DFT results

Formula, Case, Functional, Remark, Result
complex of N_Se and an adjacent in-plane V_Se in a free-standing 2H-phase MoSe2 monolayer, -, HSE06, "the spin is unsure; may be a broken-symmetry spin state; such sites, shapes and spins missed their lab check", total spin magnetisation (q = +1) 0.0 μ_B
a-In-Zn-O (cation ratio In:Zn = 5:1), "O atom (bonded to 3 In; to 3 In and 1 Zn without the defect; 2.67 Å from the defect) at interstitial H (charge -1; as H on metal; nearest metals In at 1.9 Å, In at 2.0 Å, In at 2.7 Å, In at 2.9 Å and In at 3.4 Å)", r2SCAN, "not checked against measurements; a learned potential made the glass; usually not the lowest form at this charge; includes a lasting rearrangement of the glass; without the cell's charged background, about 0.2 eV higher per unit of positive charge; with the core hole its sign may differ", initial-state O 1s binding energy relative to the average for oxygen in the defect-free film -0.02 eV; change in the atom's initial-state O 1s binding energy on introducing the defect 0.04 eV
clean RuAl(110) slab, "surface Ru atom (bonded to 6 Al and 4 Ru, and to 2 C of the adsorbate; 0.2 Å above the adsorbate-free surface's top heavy atom; one of 2 alike) beside intact adsorbed aniline, coverage 1.00 × 10¹⁴ cm⁻²", RPBE ΔSCF on r2SCAN+rVV10 geometries, "its lab check passed, but had no case like this", Ru 3d5/2 core-level shift with respect to the substrate line 0.21 eV
"native cobalt oxide, modelled as wurtzite CoO(0001) with 5.7 bridging OH/nm²", "reaction O-H* + Hf(NMe2)4 → O-Hf(NMe2)3* + HNMe2 (Hf(NMe2)4 = tetrakis(dimethylamido)hafnium) at a full inhibitor layer of acetylacetone (enol) (bound by Hacac + OH* → C5H7O2* + H2O; 2.8 per nm²), 1.40 nm² periodic slab, gas held at 10 Pa", transition-state theory on HSE06-D3(BJ)//r2SCAN+rVV10, "not checked against measurements; from a constrained structure, not a true saddle; the true top may be higher; with estimated vibrations", "activation energy for reaction out of the adsorbed state from the Arrhenius equation at 250 °C 1.75 eV; decadic logarithm of the rate coefficient in s⁻¹ for reaction out of the adsorbed state at 250 °C -6.9; decadic logarithm of the reverse reaction rate constant, k in s⁻¹, at 250 °C 7.8; decadic logarithm of the reaction probability per incident molecule at 250 °C -20.4"
"(benzene)(1,3-cyclohexadiene)ruthenium adsorbed on amorphous Si3N4 with 4.3 NH2 and 4.3 NH per nm²", "intact molecule, surface coverage 0.86 nm^-2", rev-vdW-DF2//r2SCAN+rVV10, "not checked against measurements; one small patch, and a learned potential made the glass; the surface is metastable, as it has a lower form", binding energy to the surface (negative if bound) -0.79 eV
O(2×1)/Mo(110) with threefold-hollow adsorption at θ_O = 0.5, "Cl atom (bonded to Al, and to 2 Mo of the surface) of intact adsorbed AlMe2Cl, coverage 0.89 × 10¹⁴ cm⁻²", PBEsol ΔSCF on r2SCAN+rVV10 geometries, "not checked against measurements; at best metastable, as a reacted form is lower", "core-level Cl 2p3/2 binding-energy shift (relative to Cl bonded to Al in gaseous AlMe2Cl, after adding the adsorbate-free surface's work function) -1.01 eV"
reaction Ru(Cp)* → Ru(cyclo[CCHCHCHCH])* + H* on Ru(0001), -, rev-vdW-DF2, this method puts whole depositions too far uphill, "reaction energy relative to isolated adsorbed species, without coadsorbate interactions -0.18 eV"
amorphous InGaZnO_x (In/Ga/Zn molar ratio 1/3/6), "Ga atom (bonded to 4 O at 1.80 to 1.94 Å), quenched sample no. 1, free of defects", LAK on r2SCAN geometries, such values missed their lab check; a learned potential made the glass, C_Q(⁷¹Ga) 26.7 MHz
hydrogenated amorphous silicon carbonitride (SiCN:H) with 39% H (modelled as Si36N22C28H54), "reaction Si-N + HCl → Si-Cl + H-N of one molecule with one Si-N bond, at one 1.77 Å bond picked for a low transition state, with the attacked Si bonded to 1 H, 1 N and 2 C, and the leaving N to 1 H and 2 Si at angles of 114° and 121° to the bond", rev-vdW-DF2 on r2SCAN+rVV10 geometries, not checked against measurements; the glass is a bond-switching model, insertion energy of the intact molecule from the gas phase to a site beside the bond in the empty glass -0.38 eV
"(La, Al) co-substituted perovskite SrTiO3 (6 La on Sr sites and 6 Al on Ti sites per 8 formula units)", "single quasirandom configuration, fully relaxed at zero pressure", HSE06 on r2SCAN+rVV10 geometries, not checked against measurements, relative energy ΔE referenced to 0.25 perovskite SrTiO3 and 0.75 perovskite LaAlO3 44.9 meV per formula unit
"clean Si(001)-2×1, with its top layer of As", "reaction Sb2(g) → Sb2* (adsorption of a growth species), 2.36 nm² cell", ωB97M-V//r2SCAN+rVV10, not checked against measurements; includes a rearrangement of the surface; its electronic state is in doubt, adsorption energy (negative values indicate binding) -2.58 eV
amorphous HfO2 on an amorphous Al2O3 substrate, Hf atom (bonded to 7 O at 2.06 to 2.27 Å; 5.8 Å into the amorphous HfO2 from the interface) in a stack, r2SCAN ΔSCF on HSE06 geometries, atoms' shifts narrowly missed their lab check; one small model of the interface; the frozen core made Hf's shifts 21% too large in test molecules, Hf 4f BE shift (reference: mean peak position inside the amorphous HfO2 film) 0.12 eV
bond scission in Ta(NH3)F4* to give TaF4* and NH3* on the N-terminated ε-TaN(10-11) slab, -, harmonic transition-state theory on optB88-vdW//rev-vdW-DF2, "the same calculation in rev-vdW-DF2 missed its lab check on barriers; the barrier may be too low, as DFT didn't follow the whole path", "log10(k1/s⁻¹), forward step, T = 200 °C 5.4; log10(k1/s⁻¹), forward step, T = 300 °C 6.6; log10(k1/s⁻¹), forward step, T = 400 °C 7.5; log10 of the site-normalized backward rate constant in s⁻¹ at unit coverages, 300 °C 1.7"
solid Ga(C17H32N3)(Me)2 (C17H32N3 has SMILES CCN(CC)C(=NC1CCCCC1)[N-]C1CCCCC1), "C2/c molecular solid, 2 f.u. in each primitive cell, hypothetical packing borrowed from the analogous aluminum compound", r2SCAN+rVV10//rev-vdW-DF2, the same calculation in rev-vdW-DF2 missed its lab check on differences between like compounds, "sublimation energy at 0 K without ZPE 141.1 kJ/mol; sublimation enthalpy at 298 K, estimated as the static lattice energy magnitude minus 2RT 136.1 kJ/mol"
cleavage of one H atom from adsorbed CNH2 to form CNH* and H* on the Sc/Si termination of ScSi(010) (axes chosen so that c < a < b), -, harmonic transition-state theory on optB88-vdW//rev-vdW-DF2, the same calculation in rev-vdW-DF2 missed its lab check on barriers; the program warned about an electronic state, "log10(k1/s⁻¹), forward step, T = 200 °C 6.1; log10(k1/s⁻¹), forward step, T = 300 °C 7.4; log10(k1/s⁻¹), forward step, T = 400 °C 8.4"
N on O's site in amorphous InGaZnO4 of low density (5.24 g/cm³), "at an O site originally bonded to Ga at 1.80 Å, Ga at 1.87 Å, Zn at 1.95 Å", HSE06, "a learned potential made the glass; not checked against measurements, and a related check on crystals missed; one site in one model", (-/+) transition level above the valence band 1.36 eV